DFT results

W(110) on LaScO3(001) (orthorhombic perovskite type) by r²SCAN+rVV10 => spacing 1.46 Å
Ta(110) on AlF3(10−10) (rhombohedral trifluoride type) by r²SCAN+rVV10 => spacing 1.90 Å
Sn(100) on TiO2(001) (anatase structure) by r²SCAN+rVV10 => spacing 1.95 Å
Au(001) on ZrO2(110) (polar orthorhombic hafnia structure) by r²SCAN+rVV10 => spacing 2.32 Å
CoAl(110) on Al2O3(01−12) (corundum structure) by r²SCAN+rVV10 => spacing 1.96 Å
Co(0001) on SrO-ended SrTiO3(001) (cubic perovskite structure) by r²SCAN+rVV10 => spacing 2.46 Å
Tl(0001) on TiO2(110) (brookite structure) by r²SCAN+rVV10 => spacing 2.20 Å
Ag(111) on Ca-terminated CaSnO3(010) (orthorhombic perovskite type) by r²SCAN+rVV10 => spacing 2.61 Å